Simulation summary

We ran r²SCAN ΔSCF on r²SCAN+rVV10 geometries on a Br atom (bonded to Al of the surface) of reacted SiBr4 (split into Br3HOSi (with OH from the slab, with no bond to the surface) and Br (on Al)) on OH-terminated amorphous Al₂O₃ (7.2 OH nm⁻²) (coverage 0.90 per nm²) (remark: its lab check passed, but had no case like this; one small patch, and a learned potential made the glass; the surface is metastable, as it has a lower form; other products may be lower) and found that its Br 3d5/2 binding energy (referenced to the vacuum level of the adsorbate-free surface, calibrated to one measured line) is 73.91 eV.
We ran RPBE ΔSCF on r²SCAN+rVV10 geometries on a Br atom (bonded to 2 Ru and Al of the surface) of reacted HBr (split into Br (on Al and Ru) and H (on Ru)) on pristine RuAl(110) (coverage 1.00 per nm²) (remark: its lab check passed, but had no case like this; other products may be lower) and found that its binding energy of the Br 3d5/2 photoemission line (zero at the Fermi level, calibrated using one measured line) is 69.15 eV.